DFT results

GaVSe2O8 [No. 14] / r²SCAN+U+rVV10 / E_form: -1.52 eV atom⁻¹
Ba2SiO4 [No. 62] / DFT (r2SCAN) / E_form: -3.16 eV atom⁻¹ [measured: formation enthalpy = -2287.8 kJ/mol (298 K)]
MgMo2O5 [No. 63] / r²SCAN+U / E_form: -2.21 eV atom⁻¹
Bi2FeO6 [No. 2] / DFT (r2SCAN) / E_form: -1.16 eV atom⁻¹
Mg2HgTe3 [No. 44] / DFT (r2SCAN) / E_form: -0.76 eV atom⁻¹
CdIn2GeN4 [No. 121] / DFT (r2SCAN) / E_form: -0.08 eV atom⁻¹
CuBe2GaSe4 [No. 121] / hybrid DFT (HSE06) / E_form: -0.76 eV atom⁻¹
KNbSe3 [P21/c] / r²SCAN+rVV10 / E_form: -1.08 eV atom⁻¹